First-principles data

compound; symmetry; system; method; result
Rb2CaZn2Se4(0 1 0) slab; No. 12; film 8.2 angstroms in thickness; DFT-r2SCAN; surface energy per unit area 0.5 J/m^2
HfZr15S8; No. 156; -; DFT-PBEsol; density of states within about 0.4 eV of the Fermi energy 0.590 states/eV per atom